## NbTaN (Cm, No. 8), (001) biaxial strain, ε = +3%
PBEsol results
a-axis length: 5.418 angstrom
cell parameter along the b axis: 9.386 angstrom
cell parameter along the c axis: 4.810 angstrom
D<sub>calc</sub>: 11.72 g/cm³
average distance from each atom to its closest neighbor: 2.163 angstrom
minimum first-shell distance around Nb: 2.170 angstrom

## GaBN<sub>2</sub> (Pmm2, No. 25), at 4.5 gigapascals
GW (G₀W₀@PBE) results
computed minimum direct band gap: 3.729 eV

## PbSiO4 (I-4m2), on the lattice of GeSiO4
PBEsol results
lowest Γ-point phonon frequency excluding acoustic modes (imaginary reported as negative): -154.2 cm-1
orientationally averaged electronic relative permittivity ε<sub>r</sub>,∞: 3.912

## Cd<sub>2</sub>AsCl (R-3m, No. 166), at 4 gigapascals
PBE results
near-Fermi-level density of states (DOS, window half-width ≈ 0.2 eV): 0.202 states/eV per atom
average Fermi velocity: 6.030 10⁵ m/s